* Pd3Sc2Te3 in Imm2: HSE06 hybrid DFT calculated lowest direct bandgap 1.02 eV
* trigonal AcGaAlH in P3m1, trigonal: HSE06 hybrid DFT calculated lowest direct bandgap 1.02 eV
* triclinic BaGa₂GeS₆ (BGGS) in P1, triclinic: HSE06 hybrid DFT calculated lowest direct bandgap 3.85 eV; vs expt.: BaGa2GeS6 (trigonal, R3): band gap 3.23 eV
* orthorhombic CeCl₂F₆ in Imm2, orthorhombic: HSE06 hybrid DFT calculated lowest direct bandgap 2.12 eV
* hexagonal NaBaScH₆ in P-6, hexagonal: r2SCAN+rVV10 calculated lowest direct bandgap 3.21 eV
* orthorhombic Na₂C₂O₄ (sodium ethanedioate) in Fddd, orthorhombic: HSE06 hybrid DFT calculated lowest direct bandgap 5.36 eV
* tetragonal AuInSnTe₄ in I-4, tetragonal: HSE06 hybrid DFT calculated lowest direct bandgap 0.71 eV
* orthorhombic YF₃ (yttrium(III) fluoride) in Cmcm, orthorhombic: HSE06 hybrid DFT calculated lowest direct bandgap 9.97 eV